First-principles data

When Sb2TeI in R-3m, No. 166 is calculated with r²SCAN+rVV10, the bulk elastic modulus is 25 GPa.